First-principles data

Crystal & Case & Functional & Remark & E(+2/+1) − Ev, orthorhombic Hf0.5Zr0.5O2 [eV] & E(+1/0) − Ev, orthorhombic Hf0.5Zr0.5O2 [eV] \\
\hline
an O vacancy near the interface of orthorhombic Hf0.5Zr0.5O2(100) on amorphous SiO2 & 0.7 Å into the orthorhombic Hf0.5Zr0.5O2 from interface 1 & TASK & one site in one model; the same calculation in HSE06 missed its lab check & 3.89 & 4.46 \\